Calculated properties

With HSE12s, we obtain for PbCN<sub>2</sub> [Pnma, orthorhombic] a calculated lowest direct bandgap of 2.875 eV.
Calculations on YLaO<sub>4</sub> [Cm, monoclinic] with MACE-MPA-0 (machine-learned potential) yield a volume of 14.4 Å³ per atom.
With PBEsol, we obtain for Sb<sub>Al</sub> (12-fold site) in epsilon-Al<sub>8</sub>Fe<sub>5</sub> (1 in 16) a cell parameter a of 8.779 Å, a ⟨d⟩ from the doped site to its 12 NNs of 2.698 Å and a volume change per atom of 1.881 %.
Calculations on HfW3C4 [C2/m] with r2SCAN yield a volume of 10.9 Å³ per atom.
With TASK, we obtain for CdAg<sub>2</sub>SiSeTe<sub>3</sub> [Cm, monoclinic] (remark: doubtful) a hole effective mass (harmonic mean over directions) of 0.569 m_e.
With SCAN+rVV10, we obtain for GaPt<sub>2</sub>Fe (100) [I4/mmm, tetragonal] (7.8 Å film) a density of states within about 0.2 eV of the Fermi energy of 0.590 states/eV per atom and a largest atomic spin magnetic moment of 3.336 μB.
With HSE03, we obtain for the (101) surface of Ta5Rh4Pd [P4/mmm] (11.2 Å film) a calculated band-gap energy of 0.00 eV.
With HSE06, we obtain for Mn<sub>2</sub>SrF<sub>6</sub> (010) [C2/m, monoclinic] (8.1 Å film) (remark: not the ground state) an IP of 6.25 eV.
With PBEsol, we obtain for Hg<sub>2</sub>SiS<sub>4</sub> (101) [I-42m, tetragonal] (10.1 Å film) a γ<sub>surf</sub> of 0.17 J m⁻².
Calculations on a two-dimensional (2D) nanosheet of ZrIn<sub>2</sub>Se<sub>3</sub> [P2<sub>1</sub>/m, monoclinic] (1 layer) with PET-OMAD-S (machine-learned potential) (remark: doubtful: it includes the strain energy of another functional's geometry) yield a formation energy from the elements of -0.77 eV/atom.
With vdW-DF2, we obtain for Fe<sub>Mn</sub> (14-fold site) in NiCo<sub>5</sub>Mn<sub>4</sub> [P4/mmm, tetragonal] (25% Fe) a density of states within about 0.4 eV of the Fermi energy of 1.060 states/eV per atom, a spin polarisation near the Fermi level of -8.32 %, a net μ<sub>spin</sub> per cell of 20.08 μB and a largest atomic spin magnetic moment of 3.048 μB.
With r2SCAN, we obtain for Sc<sub>Fe</sub> (next to 8 Fe) in D03 GaFe<sub>3</sub> (1 in 24) a substitution energy of 0.49 eV.
With r2SCAN, we obtain for Hf<sub>Sc</sub> in ordered Sc<sub>0.4</sub>In<sub>0.4</sub>Al<sub>0.2</sub>N [R-3m, rhombohedral] (1 in 8) (remark: doubtful) a substitution energy of 1.02 eV.
With BLYP, we obtain for neutral V<sub>Cu</sub> in Cu<sub>3</sub>IrMg<sub>2</sub> [R-3m, rhombohedral] (24-atom cell, from the pure elements) (remark: doubtful: it includes the strain energy of another functional's geometry) a ΔE<sub>f</sub> of 0.85 eV.
With TM, we obtain for Al<sub>Ga</sub> in GaPSe<sub>3</sub>Te [P1, triclinic] (1 in 6) a calculated largest spacing between adjacent energy levels near the Fermi level of 1.100 eV and a calculated energy gap between occupied and unoccupied states of 1.100 eV.
With r2SCAN, we obtain for Na<sub>3</sub>Fr<sub>2</sub>Br<sub>5</sub> (010) [C2/m, monoclinic] (9.3 Å film) a γ<sub>surf</sub> of 0.21 J m⁻².
With HSE06, we obtain for neutral V<sub>C</sub> in SnGe<sub>14</sub>C [P3m1, trigonal] (64-atom cell, from the pure elements) (remark: doubtful: it includes the strain energy of another functional's geometry) a ΔE<sub>f</sub> of -2.73 eV.
With r2SCAN, we obtain for Pb<sub>In</sub> (site 1 of 2) in In<sub>4</sub>Cu<sub>15</sub> [P4/mmm, tetragonal] (25% Pb) a cell parameter a of 3.845 Å, a c-axis lattice parameter of 18.04 Å, a ⟨d⟩ from the doped site to its 12 NNs of 2.750 Å and a volume change per atom of 1.799 %.
Calculations on Cr<sub>Al</sub> in B8 AlAs (1 in 18) with LDA yield a density of states within about 0.4 eV of the Fermi energy of 0.234 states/eV per atom, a spin polarisation near the Fermi level of 10.95 %, a net μ<sub>spin</sub> per cell of 2.752 μB and a largest atomic spin magnetic moment of 2.758 μB.
With SCAN, we obtain for WVC<sub>2</sub> [P4/mmm, tetragonal] a density of states within about 0.4 eV of the Fermi energy of 0.548 states/eV per atom.
Experiment gives undoped InAgSe2 (I-42d) a band gap of 1.18 eV. Calculations on Ir<sub>In</sub> in chalcopyrite InAgSe<sub>2</sub> (1 in 10) with B1WC (remark: doubtful: the run may have ended in a false, metastable or unconverged electronic or spin state) yield a calculated largest spacing between adjacent energy levels near the Fermi level of 0.720 eV.
Calculations on the (010) surface of Ca3Pt2Au [Cmmm] (14.7 Å film) with PBEsol yield a γ<sub>surf</sub> of 0.83 J m⁻².
With PET-OMat-S (machine-learned potential), we obtain for Sb<sub>Mg</sub> in InAgMg<sub>2</sub>S<sub>4</sub> [I-42m, tetragonal] (1 in 10) a substitution energy of 3.76 eV.
Calculations on PbHgMgSiP<sub>4</sub> [I-4, tetragonal] with r2SCAN yield a C<sub>33</sub> of 95.21 GPa, a C<sub>44</sub> of 42.07 GPa, an energy relative to the composition-weighted average of MgHgSi<sub>2</sub>P<sub>4</sub> and MgHgPb<sub>2</sub>P<sub>4</sub> in their I-4 forms of 1.808 meV/atom, a Poisson's ratio (Voigt–Reuss–Hill average) of 0.294, a longitudinal wave speed c<sub>L</sub> in a polycrystal of 4.607 km/s and a speed of sound (shear waves, polycrystal) of 2.489 km/s.